Q: What does Boltzmann equation in the hybrid HSE06 give for IrO₉P₃ (space group P1̄)?
A: The HSE06 coherence fraction κ_C/(κ_P + κ_C) at 300 K is 5.55 %, the max/min LTC anisotropy at 300 K (DFT-HSE06 + BTE) is 1.47, the κ_L along the lowest-κ direction at 300 K (HSE06, BTE) is 4.59 W/(m·K), the HSE06 average phonon linewidth-to-frequency ratio at 300 K is 1.5 % and the average lattice thermal conductivity at 300 K from the Boltzmann transport equation (HSE06) is 5.77 W/(m·K).

Q: What does r²SCAN give for ZrAuGa (space group P-6m2)?
A: The r.m.s. velocity on the Fermi surface is 3.21 10⁵ m/s, the plasma frequency for light polarized along a is 2.42 eV, the plasma frequency along the b axis is 2.42 eV and the intraband plasma frequency for c-axis polarisation is 1.92 eV.

Task: estimate the r²SCAN result for Bi₂Sc₃Se (space group Fddd).
Answer: photon-energy span of the hyperbolic band 0.00 eV, C* 1, lightness in CIE L*a*b* colour space 70, a* 1, CIE b* -1 and smallest principal plasma frequency ħω_p 3.06 eV

Task: estimate the r²SCAN result for MgRh₄Sc₃ (space group R3̄m).
Answer: computed bandgap energy 0.0 eV

Q: What does at 0 K, r2SCAN give for Mg3ZnTe4 (space group P-43m)?
A: The largest clamped electro-optic coefficient is 2.31 pm/V, the maximum clamped n³r/ε (ε along the applied field) is 3.76 pm/V and the clamped (n³r)_max is 30.4 pm/V.

Task: estimate the HSE result for Bi₂GeTe₄ (space group R3̄m).
Answer: computed bandgap energy 0.9 eV
Experimentally, Bi2GeTe4 (R-3m) has a band gap of 0.19 eV (trigonal).

Task: estimate the r²SCAN result for Mg₃O₆Ru (space group R3̄).
Answer: E_f -2.1 eV/atom

Q: What does DD-r2SCANH with spin-orbit coupling give for AlB₂BiO₆ (space group R3̄)?
A: The computed bandgap energy is 5.5 eV.